Task: estimate the r²SCAN result for the (110) MgAg₂SiSeS₃ surface (Cm).
Answer: E_surf 0.44 J m⁻²

Q: What does r²SCAN give for the (213) Ag₂CaSi₂ surface (I4/mmm)?
A: The E_surf is 1.05 J m⁻².

Q: What does r²SCAN give for the (011) La₂Sr₂O₅ surface (C2/c)?
A: The E_surf is 1.01 J m⁻².

Q: What does r²SCAN give for the (100) defect chalcopyrite In₂HgTe₄ surface?
A: The E_surf is 0.33 J m⁻².

Task: estimate the r2SCAN+rVV10 result for the (211) zinc-blende GeSi surface (remark: may be polar).
Answer: E_surf 1.55 J m⁻²

Q: What does r²SCAN give for the (101) surface of Sr2SbCl (I41/amd)?
A: The E_surf is 0.41 J m⁻².

Q: What does r2SCAN+rVV10 give for the (201) In₂IrLa₅ surface (Pbam)?
A: The E_surf is 0.93 J m⁻².

Task: estimate the r²SCAN result for the (010) surface of Ni7PtGe8 (P-1) (no spin).
Answer: E_surf 1.44 J m⁻²

Task: estimate the r²SCAN result for the (100) surface of MgAl2O4 spinel (Fd-3m) (remark: may be polar).
Answer: E_surf 2.47 J m⁻²
Measurements on MgAl2O4 (spinel, Fd-3m) find a mean surface energy of 1.8 J/m² (surface enthalpy, derived indirectly, oxide melt solution calorimetry).

Task: estimate the r²SCAN result for the (201) gamma-ZrH surface.
Answer: E_surf 1.78 J m⁻²

Q: What does r²SCAN give for the (110) surface of Pd2PtCu (Cmmm)?
A: The E_surf is 1.63 J m⁻².

Q: What does r²SCAN give for the (001) Nb₃Ti₅ surface (P4/mmm)?
A: The E_surf is 1.61 J m⁻².

Q: What does r²SCAN give for the (201̄) Zn₂Ge₂AsP₃ surface (C2)?
A: The E_surf is 0.90 J m⁻².

Q: What does r2SCAN+rVV10 give for the (101̄0) ScBi₃S₆ surface (R3̄)?
A: The E_surf is 0.48 J m⁻².

Task: estimate the r2SCAN+rVV10 result for the (210) MnP-type PtGe surface (Pnma).
Answer: E_surf 1.37 J m⁻²

Q: What does r2SCAN+rVV10 give for the (213̄0) Tl₄Rb₂O₇ surface (P3̄1m)?
A: The E_surf is 0.72 J m⁻².

Q: What does r2SCAN+rVV10 give for the (21-30) surface of Zn(OH)Cl (P63mc)?
A: The E_surf is 0.41 J m⁻².

Q: What does r2SCAN+rVV10 give for the (101̄0) AlInO₃ surface (P6₃/mmc)?
A: The E_surf is 1.39 J m⁻².

Q: What does r2SCAN+rVV10 give for the (110) In₄Hg₂Rb surface (Cmmm)?
A: The E_surf is 0.51 J m⁻².

Q: What does r2SCAN+rVV10 give for the (021) face of dimorphite (As₄S₃)?
A: The E_surf is 0.17 J m⁻².

Q: What does r2SCAN+rVV10 give for the (061) surface of Sr2Pd3Bi5 (Cmc21)?
A: The E_surf is 0.70 J m⁻².

Q: What does r2SCAN+rVV10 give for the (111) surface of KNa2Sb (Fm-3m) (remark: may be polar)?
A: The E_surf is 0.55 J m⁻².

Task: estimate the r2SCAN+U result for the (011̄2) Cr₃FeMn₂O₈ surface (R3̄m) (remark: may be polar).
Answer: E_surf 1.65 J m⁻²

Task: estimate the r²SCAN result for the (101̄0) IrSr₄O₆ surface (R3̄c).
Answer: E_surf 1.11 J m⁻²